FeP<sub>2</sub>O<sub>7</sub> (P2<sub>1</sub>/m, monoclinic)
functional: r²SCAN+U
phonon free energy F<sub>ph</sub>(50 K): 87 meV per atom
phonon free energy F<sub>ph</sub>(100 K): 85 meV per atom
phonon free energy F<sub>ph</sub>(200 K): 76 meV per atom
phonon free energy F<sub>ph</sub>(298 K): 61 meV per atom
phonon free energy F<sub>ph</sub>(600 K): -19 meV per atom
phonon free energy F<sub>ph</sub>(1000 K): -177 meV per atom

Nd<sub>2</sub>SiO<sub>4</sub>Se (Pbcm, orthorhombic)
functional: r²SCAN
phonon free energy F<sub>ph</sub>(50 K): 67 meV per atom
phonon free energy F<sub>ph</sub>(100 K): 65 meV per atom
phonon free energy F<sub>ph</sub>(200 K): 53 meV per atom
phonon free energy F<sub>ph</sub>(298 K): 34 meV per atom
phonon free energy F<sub>ph</sub>(600 K): -62 meV per atom
phonon free energy F<sub>ph</sub>(1000 K): -243 meV per atom